DFT results

formula, space group, system, method, remark, ΔHf [eV/atom]
Ge4SiS6, Cc, -, r2SCAN+rVV10, -, -0.30
Co0.25Zn0.75TiO3, R-3, chemically disordered alloy, r2SCAN+U, -, -2.62
Fe0.75Ti0.25Pt3, Pm-3m, chemically disordered alloy, DFT (r2SCAN), -, -0.46
Nb3Bi2S6, P63/mcm, -, DFT (r2SCAN), -, -1.06
Ag0.746Rh0.254, Fm-3m, chemically disordered alloy, DFT (r2SCAN), -, 0.15
CuCa2Ge2, C2/m, -, DFT (r2SCAN), -, -0.61
C18H8O6Re2, P21/c, -, r2SCAN+rVV10, -, -0.21
Bi5Fe2O12, C2/m, -, r2SCAN+U, -, -1.33
PbTeS (S content 37.1%), Fm-3m, chemically disordered alloy, r2SCAN+rVV10, -, -0.52
V3Si0.25Ga0.75, Pm-3n, chemically disordered alloy, DFT (r2SCAN), -, -0.31
Zr0.743Po0.257O2, Fm-3m, chemically disordered alloy, DFT (r2SCAN), "The cell didn't keep the structure that is given, since its atoms lie 0.38 Å (rms) from their sites, so its values are those of a distorted form", -3.00
GdScO3, Pnma, -, DFT (r2SCAN), -, -3.80
Re2RaO8, P-3m1, -, r2SCAN+rVV10, -, -2.14
Ni0.5Mg0.5PdF6, R-3, chemically disordered alloy, r2SCAN+U, -, -2.09
AuAlGa, Fm-3m, chemically disordered alloy, DFT (r2SCAN), -, -0.35
Zn0.5Mn0.5V2O4, I41/a, random alloy, r2SCAN+U, -, -2.38